First-principles data

SrAuAs [P-6m2, hexagonal] / DFT-r2SCAN / C13 23.61 GPa / C33 91.24 GPa / C44 23.90 GPa / VRH Poisson's ratio 0.279 / vL (polycrystal) 3.663 km s⁻¹ / vt (polycrystal) 2.030 km s⁻¹
CrNi5Cu2 [I4/mmm] / DFT-r2SCAN / C13 158.0 GPa / C33 263.8 GPa / C44 133.3 GPa / largest local magnetic moment (spin contribution) 2.393 μB / VRH Poisson's ratio 0.296 / vL (polycrystal) 5.938 km s⁻¹
Sc2SbBi [R-3m] / DFT-r2SCAN / C13 48.64 GPa / C33 103.5 GPa / C44 51.01 GPa / VRH Poisson's ratio 0.258 / vL (polycrystal) 4.218 km s⁻¹ / vt (polycrystal) 2.407 km s⁻¹
MgCo2Sn [P4/mmm, tetragonal] / DFT (LDA) / C13 126.6 GPa / C33 196.4 GPa / C44 104.0 GPa / VRH Poisson's ratio 0.276 / vL (polycrystal) 5.684 km s⁻¹ / vt (polycrystal) 3.162 km s⁻¹
CoFe [P-3m1, trigonal] / DFT-r2SCAN / C13 101.0 GPa / C33 412.9 GPa / C44 103.8 GPa / largest local magnetic moment (spin contribution) 3.034 μB / VRH Poisson's ratio 0.255 / vL (polycrystal) 6.540 km s⁻¹ [measured: CoFe (ordered CsCl type, Pm-3m): ordered moment 3.05 μB (for Fe, approximate)]
IrPd2 [I4/mmm], on the lattice of CoPd2 / DFT-PBEsol / C13 323.6 GPa / C33 482.1 GPa / C44 188.5 GPa / VRH Poisson's ratio 0.339 / vL (polycrystal) 5.760 km s⁻¹ / vt (polycrystal) 2.842 km s⁻¹
ScCu2O4 [I41/a, tetragonal] / DFT-PBEsol / C13 125.0 GPa / C33 376.1 GPa / C44 51.60 GPa / largest local magnetic moment (spin contribution) 0.226 μB / VRH Poisson's ratio 0.357 / vL (polycrystal) 6.774 km s⁻¹
CaCu2Ga [R-3m, rhombohedral], on the lattice of CaCu2Al / DFT-PBEsol / C13 16.17 GPa / C33 79.10 GPa / C44 15.87 GPa / VRH Poisson's ratio 0.268 / vL (polycrystal) 4.397 km s⁻¹ / vt (polycrystal) 2.477 km s⁻¹
Gd2Au2In [P4/mbm] / DFT-r2SCAN / C13 67.40 GPa / C33 114.5 GPa / C44 45.26 GPa / largest local magnetic moment (spin contribution) 7.191 μB / VRH Poisson's ratio 0.314 / vL (polycrystal) 3.428 km s⁻¹
Pd2NiIn [P4/mmm, tetragonal], on the lattice of Pd2AuIn / DFT-HSE06 / C13 71.42 GPa / C33 139.6 GPa / C44 48.21 GPa / largest local magnetic moment (spin contribution) 1.228 μB / VRH Poisson's ratio 0.313 / vL (polycrystal) 3.877 km s⁻¹
Mg3Zn4Se7 [R3m, rhombohedral] / DFT-r2SCAN / C13 35.11 GPa / C33 105.3 GPa / C44 18.70 GPa / VRH Poisson's ratio 0.323 / vL (polycrystal) 4.505 km s⁻¹ / vt (polycrystal) 2.304 km s⁻¹
MgCd3SeTe3 [R3m, rhombohedral] / DFT-r2SCAN / C13 27.83 GPa / C33 70.04 GPa / C44 12.49 GPa / VRH Poisson's ratio 0.344 / vL (polycrystal) 3.440 km s⁻¹ / vt (polycrystal) 1.679 km s⁻¹